DFT results

Formula	Space group	Case	Method	Remark	Result
zinc-blende GaAs	F4̄3m	defect pair of B substituting for Ga and a vacant As site, total magnetic moment 1 μB for q = 0 and 0 μB for q = -1, metastable configuration at q = 0	HISS	the same atoms are lower as another defect; the pair isn't bound at some charges; this method missed its lab check	E(0/-) - E_VBM 1.16 eV; E_CBM - E(0/-) 0.55 eV
interstitial H near the interface of orthorhombic HfO2(100) on amorphous SiO2	-	1.8 Å into the amorphous SiO2 from interface 1, bonded to 1 O at charge +1, bonded to 1 Si at charge -1	r²SCAN	one site in one model; shallow levels aren't counted	favored charge state at EF = EV of orthorhombic HfO₂ 1 e; preferred charge state with EF at the bottom of the conduction band of orthorhombic HfO₂ -1 e
erbium-doped tetragonal HfO₂ (space group P42/nmc) with Er on 6.25% of its cation sites and compensating vacancies on 1.56% of its O sites	-	polar-phase (111) in-plane lattice, ε∥ = 0%, this phase in its lowest-energy epitaxial orientation, single quasirandom Hf₃₀Er₂O₆₃ supercell	r²SCAN	the same calculation in r2SCAN+rVV10 missed its lab check; the tetragonal cell is distorted, and is tetragonal only on average	ΔE relative to the polar Pca2_1 film 42.5 meV per formula unit
reaction ZrCpCl3* → ZrCpCl2* + Cl* on Si-terminated ZrSi2(021) (axes c < a < b)	-	-	rev-vdW-DF2	this method puts whole depositions too far uphill	reaction energy with each species adsorbed separately -1.04 eV
OH-terminated amorphous SiO₂ (4.1 OH nm⁻²)	-	surface O atom (bonded to Si, and to Zn of the adsorbate; 0.5 Å below the adsorbate-free surface's top heavy atom; one of 2 alike) beside the adsorbed product of the step O-H* + O-ZnMe* → (O)2Zn* + CH4 (earlier: ZnMe2 binds at O-H and loses Me as CH4), surface coverage 0.69 nm⁻²	r²SCAN on r²SCAN+rVV10 geometries	one small patch, and a learned potential made the glass; the surface is metastable, as it has a lower form; the product may have lower forms	O Bader charge (ground state) -1.45 e; net Bader charge of the core-ionized oxygen atom, core-hole charge included -0.81 e; difference between the highest and lowest initial-state O 1s shifts of like atoms 0.06 eV
SiH2Cl2 adsorbed on Ru/Si-terminated CsCl-type RuSi(110) precovered with 16.5 Ru per nm²	-	supercell area of 0.97 nm²	rev-vdW-DF2	the program warned about an electronic state; an adsorbed state may be short-lived; it may split as it lands	net Bader charge of the adsorbate 0.04 e; work function shift upon adsorption -1.12 eV; top harmonic vibrational frequency of the adsorbed species 2198 cm⁻¹
LiF (100)	-	ligand transfer F* + SiCl(CH3)3 → Cl* + SiF(CH3)3, which hands Cl to a top Li atom (originally bonded to 5 F), 1.18 nm² supercell	r²SCAN+rVV10	-	atomic charge of the reacting Li atom at the transition state from Bader analysis 0.91 e; atomic charge of the reacting F atom at the transition state from Bader analysis -0.92 e; atomic charge of the reacting Si atom at the transition state from Bader analysis 2.95 e; atomic charge of the reacting Cl atom at the transition state from Bader analysis -0.80 e
Au_6 cluster on the clean RuAl(110) surface	-	most stable structure located, not reacted with the substrate	GGA-PBEsol	the same calculation in r2SCAN+rVV10 missed its lab check; a larger cell may hold a lower, longer shape	−E_form per atom of the adsorbed cluster, relative to isolated adatoms (positive = stable) 0.25 eV; binding energy of one atom to the rest of the adsorbed cluster, relative to an isolated adatom (positive if bound) 0.27 eV; energy per atom above the bulk-metal reference -0.14 eV; binding energy per atom relative to free atoms (positive = bound) 3.87 eV; E_frag (4 + 2 atoms, fragments adsorbed) 0.34 eV; E_frag (3 + 3 atoms, fragments adsorbed) 0.55 eV
bixbyite In₂O₃	-	defect pair of Mg substituting for In and Mo substituting for In, charge +1, spin 1/2, on the In site with 6 O at a mean 2.18 Å and the In site with 6 O at a mean 2.19 Å, about C1 symmetry, nucleus: Mg with 5 O at 2.04 to 2.18 Å, part of the defect, 3.45 Å from the atom with the most spin	HSE06	-	²⁵Mg NQCC 8.28 MHz; η 0.55; spin-up minus spin-down electron count in the atom's Voronoi cell 0.001 electrons
the gas-phase ligand exchange TaH3Cl2 + AlH3 → TaH4Cl + AlH2Cl	-	-	collision-limit rate theory on ωB97M-V//ωB97X-D3(BJ)	not checked against measurements; no saddle was found, and the real rate may be far lower; the pair may be trapped as a complex	upper bound on log₁₀(k∞/k_coll) at 100 °C -4.7; upper bound on log₁₀(k∞/k_coll) at 200 °C -3.5; upper bound on log₁₀(k∞/k_coll) at 300 °C -2.7; upper bound on log₁₀(k∞/k_coll) at 400 °C -2.1
AlAs	F4̄3m	pulled along [100] under a steady isostatic pressure of 4 GPa, otherwise free to deform, stress and strain zeroed after pressurization	r²SCAN	-	ε_trans (⊥ load, ⊥ [010]) at ε_axial = +15% -4.2 %; ε_trans (⊥ load, ⊥ [010]) at ε_axial = +17.5% -4.6 %; ε_trans (⊥ load, ⊥ [010]) at ε_axial = +20% -5.0 %; ε_trans (⊥ load, ⊥ [010]) at ε_axial = +22.5% -5.4 %; ε_trans (⊥ load, ⊥ [010]) at ε_axial = +25% -5.6 %
clean (110) surface of molybdenum	-	one impact of a neutral 50 eV Ar atom, normally incident, aimed 1.56 Å from one top-layer Mo atom and 1.68 Å from another, substrate temperature 0 K, depths relative to the highest substrate atom, negative above it	r²SCAN molecular dynamics	one trajectory, not a mean	Ek(slab) after 27.9 fs 5.07 eV; Ek(slab) after 34.2 fs 11.47 eV; Ek(slab) after 38.5 fs 18.77 eV; Ek(slab) after 48.8 fs 31.43 eV; Ek(slab) after 75.6 fs 21.93 eV; Ek(slab) after 111.1 fs 12.62 eV